DFT results

WC predicts that AlGaHfMoO₈ (Cm, no. 8) (remark: doubtful: it includes the strain energy of another functional's geometry) has an enthalpy of mixing ΔH_mix from the Cm end members Ga₂HfMoO₈ and Al₂HfMoO₈ of 4.591 meV atom⁻¹.